DFT results

With ωB97M-V/SMD//B3LYP-D4, we obtain for the second transition state in the aqueous oxidation of the Si-Ge bond of SiH3-GeH3 (a cluster model of SiGe) by H2O2 with NH3 (3 further explicit waters, etchant at 1 mol/L, its parts already together, multistep oxidation; at this point: Ge-O forms, Si-Ge breaks, O-O breaks and H transfer) a bond order (Wiberg) of the Si–Ge linkage to the departing fragment of 0.62, a partial charge on the central Si from IAO population analysis of 0.74 e and an IAO charge on the leaving Ge of 0.05 e.
With ωB97M-V/SMD//B3LYP-D4, we obtain for the first intermediate in the aqueous cleavage of the Si-Ge bond of Si(OH)3-Ge(GeH3)3 (a cluster model of SiGe) by OH⁻ (3 further explicit waters, etchant at 1 mol/L, associative path; at this point: adduct) a bond order (Wiberg) of the Si–Ge linkage to the departing fragment of 0.57, a partial charge on the central Si from IAO population analysis of 1.70 e and an IAO charge on the leaving Ge of -0.31 e.
Calculations on the first transition state in the aqueous cleavage of the Si-Ge bond of SiH(GeH3)(OH)-GeH3 (a cluster model of SiGe) by acid hydrolysis with H3O⁺ (3 further explicit waters, etchant at 1 mol/L, direct path with no adduct; at this point: Si-O forms, Si-Ge breaks and H transfer) with ωB97M-V/SMD//B3LYP-D4 yield a bond order (Wiberg) of the Si–Ge linkage to the departing fragment of 0.17, a partial charge on the central Si from IAO population analysis of 1.18 e, an IAO charge on the leaving Ge of -0.37 e and a Si-O WBO (bond being formed) of 0.67.